First-principles data

| Formula | Space group | Case | Method | Remark | Birefringence (extraordinary less ordinary index) |
|---|---|---|---|---|---|
| cubic Zn<sub>3</sub>HgTe<sub>4</sub> | P-43m | - | EV93 | - | 0.000 |
| cubic rubidium hexachloroplumbate (Rb<sub>2</sub>PbCl<sub>6</sub>) | Fm-3m | - | PBEsol | - | 0.000 |
| tetragonal calcium metatantalate (CaTa<sub>2</sub>O<sub>6</sub>) | P4/mmm | using the SrTa<sub>2</sub>O<sub>6</sub> cell parameters | r2SCAN | doubtful | 0.005 |
| hexagonal AlCaAsO | P6<sub>3</sub>mc | - | PBEsol | doubtful: two programs disagree under PBEsol | -0.442 |